DFT results

Cu₄IrTi [No. 216], +2.4% (001) biaxial strain
functional: HISS
calculated bandgap energy: 0.00 eV

CdFeGe₂As₄ [No. 82]
functional: EV93
near-Fermi-level density of states (DOS, window half-width ≈ 0.2 eV): 0.394 states/eV per atom
spin polarization P close to the Fermi level: -46.60 %
largest on-site spin moment: 3.091 μB

CH₄N₂O [No. 62], P = 4 GPa
functional: HSE06+D3
length of lattice vector c: 4.627 Å
ρ_calc: 1.808 g/cm3
average nearest-neighbour interatomic distance: 1.074 Å
minimum distance from C to its nearest neighbors: 1.262 Å
d_max from C to its first coordination shell: 1.338 Å

IrLu₅LaSe₂ [No. 38], with the lattice vectors of LaLu₅IrTe₂
functional: MS-PBEl
near-Fermi-level density of states (DOS, window half-width ≈ 0.2 eV): 0.843 states/eV per atom

Co₃MoSi₄ [No. 146], +0.5% (0001) biaxial strain
functional: PET-OMat-S (machine-learned potential)
strain-induced change in total energy: 0.513 meV/atom
mean in-plane stress (negative in compression): 1.364 GPa

TaHf₂Se₆ [No. 148], +1.6% (0001) biaxial strain
functional: LDA
near-Fermi-level density of states (DOS, window half-width ≈ 0.2 eV): 0.463 states/eV per atom

SnTi₄S₁₀ [No. 12], +3.6% (001) biaxial strain
functional: HSE06+D3
volume per atom: 21.4 Å^3/atom

Mg₆SSeTe₄ [No. 156], [0001]–[112̄0] shear strain: +3.38%
functional: HSE
effective mass of electrons: 0.25 m₀

C2N4O4Te3 [C2/c]
functional: r2SCAN+D3(BJ)
volume per atom: 17.6 Å^3/atom

YbMn2Ge2 [I4/mmm]
functional: PBEsol+SOC
remark: not the ground state; 4f moments left out
net magnetic moment μ: 0.79 μB/atom

ZnFe₆Ge [No. 123]
functional: r²SCAN
net magnetic moment μ: 1.84 μB/atom

GaSc₃ [No. 221]
functional: r²SCAN
ρ_calc: 4.044 g/cm3
average nearest-neighbour interatomic distance: 3.097 Å
lattice parameter a: 4.380 Å
closest interatomic contact involving gallium: 3.097 Å